DFT results

Crystal	Symmetry	Case	Functional	Atomic volume [A^3/atom]
La3Pd4Pb4	Immm	-	r2SCAN	26
C₃Si	Pmma	(001) biaxial strain, ε = +1.5%	rSCAN	8
bismuth chromium bromide (BiCrBr₆)	C2	-	r2SCAN+rVV10	31
UPt2Ge2	I4/mmm	-	PBEsol	18